Relaxed structures from a DFT study of the aqueous cleavage of the Si-C bond of SiF3-CH=CH2 (a cluster model of a low-k film, as made or after a plasma) by HF; 3 further explicit waters

They can include metastable forms and fragments. Learned potentials proposed many of the starting structures.

The reactants' complex (2 C, 4 F, 10 H, 3 O and 1 Si atoms, singlet), relaxed in B3LYP-D4 in a continuum of water:
20
pbc="F F F"
C -1.117 2.168 1.17
C -0.495 1.313 0.341
Si 0.732 1.898 -0.875
F 2.274 1.557 -0.617
F 0.411 1.653 -2.423
F 0.745 3.509 -0.793
F -0.853 -2.621 1.521
O -1.414 -2.094 -1.171
O 1.338 -1.601 1.356
O 0.964 -0.758 -1.156
H -0.922 3.245 1.159
H -1.854 1.814 1.899
H -0.731 0.248 0.398
H 1.33 -1.248 0.423
H -2.174 -1.498 -1.26
H -1.379 -2.317 -0.218
H 1.413 -0.823 1.932
H 0.07 -2.185 1.495
H 0.108 -1.235 -1.306
H 1.554 -1.026 -1.876

The products' complex (2 C, 4 F, 10 H, 3 O and 1 Si atoms, singlet), relaxed in B3LYP-D4 in a continuum of water:
20
pbc="F F F"
C 1.589 -1.765 -0.58
C 0.489 -2.491 -0.346
Si -1.73 1.221 -1.078
F -0.964 0.432 -2.283
F -3.175 0.446 -1.47
F -2.398 2.666 -1.435
F -0.279 2.009 -0.685
O 0.264 -0.12 1.824
O -1.781 0.598 0.48
O 1.699 1.853 1.203
H 1.544 -0.818 -1.128
H 2.576 -2.09 -0.235
H -0.496 -2.165 -0.695
H -0.594 0.166 1.327
H 0.597 -0.899 1.32
H 1.158 2.082 0.419
H -2.552 0.04 0.668
H 0.532 -3.44 0.199
H 0.942 0.656 1.639
H 2.577 1.621 0.858

An intermediate (2 C, 4 F, 10 H, 3 O and 1 Si atoms, singlet), relaxed in B3LYP-D4 in a continuum of water:
20
pbc="F F F"
C -2.3 -1.466 -0.265
C -1.549 -0.561 -0.915
Si -1.373 1.231 -0.442
F -1.933 2.429 -1.409
F -0.511 1.719 0.884
F -2.784 1.297 0.483
F 0.142 1.327 -1.34
O 2.189 0.099 -0.353
O 1.171 -2.162 0.264
O 2.117 1.387 1.847
H -2.338 -2.516 -0.581
H -2.902 -1.198 0.609
H -0.965 -0.91 -1.777
H 1.451 0.571 -0.84
H 1.821 -0.839 -0.127
H 2.27 0.607 0.542
H 0.212 -2.031 0.152
H 1.4 -2.879 -0.35
H 1.205 1.716 1.731
H 2.676 2.18 1.887

The products' complex (2 C, 4 F, 10 H, 3 O and 1 Si atoms, singlet), relaxed in B3LYP-D4 in a continuum of water:
20
pbc="F F F"
C -2.802 -3.053 0.134
C -3.209 -2.368 1.206
Si -0.067 0.011 0.078
F -0.476 0.988 1.368
F 0.433 -0.891 -1.235
F -1.505 0.291 -0.625
F 0.094 -1.274 1.06
O 2.978 0.728 -2.042
O 1.854 3.08 1.18
O 1.265 1.052 -0.21
H -3.483 -3.702 -0.427
H -1.77 -2.995 -0.228
H -4.241 -2.426 1.568
H 1.16 3.76 1.154
H 2.581 0.759 -2.929
H -2.527 -1.72 1.766
H 1.482 1.889 0.364
H 2.648 3.515 0.828
H 1.951 0.912 -0.977
H 3.634 1.445 -2.033
